DFT results

- MoTe2, sheet, +1.2% biaxial strain in its plane: DFT-r2SCAN minimum optical phonon frequency ω_min at the Γ point (imaginary modes negative) 116.3 1/cm
- BiSb3Se6, sheet: HSE06@PBE theoretical Eg^dir 1.302 eV
- Co₂S₄Zn (Fd3̄m, cubic), +2.4% (110) biaxial strain, out-of-plane dimension fixed: PET-OMAD-S (machine-learned potential) strain energy Es 13.46 meV/atom, mean biaxial stress (tension positive) 5.624 GPa
- Al3BN4 (Pm), at 8 GPa: DFT-PBE length of lattice vector a 4.752 angstrom, unit-cell edge length b 2.967 angstrom, c 5.172 angstrom, mass density 3.365 g/cm³, average nearest-neighbor distance 1.723 angstrom, shortest Al nearest-neighbour distance 1.823 angstrom
- alpha-PbO2-type magnesium hydride, biaxial ε∥ = -2%, (001) plane: DFT-PBE ε(0) 11
- HfN₂W (P6̄m2, hexagonal): revPBE+SOC DOS near EF (about ±0.2 eV) 0.184 states/eV per atom, mean carrier speed at the Fermi energy 2.542 10⁵ m/s
- PdB (Pnma): DFT-r2SCAN (remark: doubtful: it relaxed to a cell whose proportions differ from the given one's by over 8%) mean atomic volume 11 Å^3/atom
- RuSn₂ (I4/mcm, tetragonal), under 20 GPa: DFT-r2SCAN DOS near EF (about ±0.2 eV) 0.518 states/eV per atom
- CuAu-ordered In₀.₅Ga₀.₅P (P4̄m2, tetragonal), +1.5% axial strain along [110] at fixed cross-section: DFT-PBEsol minimum optical phonon frequency ω_min at the Γ point (imaginary modes negative) 80.48 1/cm
- ordered Cd₀.₂Hg₀.₄Zn₀.₄S (Imm2, orthorhombic): DFT-r2SCAN length of lattice vector a 4.002 angstrom, unit-cell edge length b 20.35 angstrom, c 5.673 angstrom, mass density 5.783 g/cm³, average nearest-neighbor distance 2.415 angstrom
- ordered Zr₀.₄Ti₀.₆N (R3̄m, rhombohedral), biaxial ε∥ = -1.5%, (0001) plane: DFT-PBEsol length of lattice vector a 3.035 angstrom, c 38.10 angstrom, mass density 6.490 g/cm³, average nearest-neighbor distance 2.139 angstrom, shortest N nearest-neighbour distance 2.112 angstrom, distance from N to its farthest first-shell neighbor 2.239 angstrom
- AsCd₄Cl₂P (Pm, monoclinic), Pm ordering, 62% unlike pairs: DFT-PBEsol mean atomic volume 26 Å^3/atom
- AlGa₂LuO₆ (R3, rhombohedral), -1% uniaxial strain parallel to [0001]: DFT-PBE theoretical band-gap energy 3.3 eV
- NiSe (nickel selenide), sheet: DFT (LDA) electron work function 5.2 eV
- MoReS₄ (P6̄m2, hexagonal): rev-vdW-DF2 magnetic moment per atom 0.1 Bohr magnetons per atom
- Hg4Se3Te (P3m1): Stillinger-Weber (force field) second-order elastic constant C44 15.67 GPa, ν_VRH 0.343, longitudinal wave velocity of the polycrystalline aggregate 2.929 km s⁻¹, polycrystalline shear wave velocity 1.431 km s⁻¹, elastic-constant Debye temperature TD 154.9 K